| Compound | Symmetry | Functional | Absorption of a small sphere in water (400 to 700 nm) [μm²/μm³] | Absorption of a small sphere in water (700 to 1350 nm) [μm²/μm³] |
|---|---|---|---|---|
| NS₄Y₅ | I4/mmm | r2SCAN | 49 | 5.3 |